First-principles data

According to r2SCAN, an O atom (bonded to 2 Ga and 1 Zn at 1.83 to 2.02 Å) in InGaZnO4 in a low-density amorphous state at 5.53 g/cm³ (quenched structure 8, no defects) (remark: such values missed their lab check; a learned potential made the glass) has a ¹⁷O NMR quadrupolar coupling parameter C_Q of 4.67 MHz and an electric field gradient asymmetry parameter of 0.59.